First-principles data

hydroxylated (101) surface of α-cristobalite SiO2, 4.9 OH nm⁻², all single silanols, reaction O-Co(C5H5)* + H2S → O-Co(SH)* + CpH (co-reactant's ligand exchange; following O-H* + CoCp2 → O-Co(C5H5)* + CpH; the grafted Co is bonded to one O and one OH of the surface), 1.63 nm² cell by transition-state theory on r²SCAN+rVV10 (remark: this method missed its lab check on barriers; a higher saddle may lie on the way; a spin crossing wasn't calculated; the products lie above the transition state; the reference surface isn't in its lowest form) -> log₁₀ of the first-order rate constant for reaction from the adsorbed state, in s⁻¹, at 100 °C 4.6, log₁₀ of the first-order rate constant for reaction from the adsorbed state, in s⁻¹, at 200 °C 6.3, log₁₀ of the first-order rate constant for reaction from the adsorbed state, in s⁻¹, at 300 °C 7.4, log₁₀ of the first-order rate constant for reaction from the adsorbed state, in s⁻¹, at 400 °C 8.2
hydroxylated α-phase Al2O3(0001) at 15.3 bridging OH per nm², reaction O-BCl2* + H2O → O-BCl(OH)* + HCl (co-reactant's ligand exchange; following O-H* + BCl3 → O-BCl2* + HCl; the grafted B is bonded to one O of the surface), 1.37 nm² cell by transition-state theory on rev-vdW-DF2//r²SCAN+rVV10 (remark: r2SCAN+rVV10 missed its lab check on barriers; a lower path may exist) -> log10 of the first-order rate constant in s⁻¹ for barrier crossing from the adsorbed state at 300 °C 7.8, log10 of the first-order rate constant in s⁻¹ for barrier crossing from the adsorbed state at 400 °C 8.3
(0001) surface of β-Si3N4 terminated by NH2 (6.0 nm⁻²) and NH (6.0 nm⁻²), etch step (*N)2(*NH)HfF + HF(g) + H2O(g) → (*N)2HfF2···*NH2 + H2O(g) (HF adding across the Hf-N back bond (to *NH), with H2O as the proton's relay; Hf in place of the reacting Si atom; the site also has a dative bond to *NH), 1.50 nm² cell by transition-state theory on HSE06-D3(BJ)//r²SCAN+rVV10 with a ωB97M-V cluster correction (remark: r2SCAN+rVV10 missed its lab check on barriers) -> base-10 logarithm of the first-order rate constant in s⁻¹ for reaction of the adsorbed reactant at 25 °C 1.2, base-10 logarithm of the first-order rate constant in s⁻¹ for reaction of the adsorbed reactant at 250 °C 6.4, base-10 logarithm of the first-order rate constant in s⁻¹ for reaction of the adsorbed reactant at 600 °C 9.1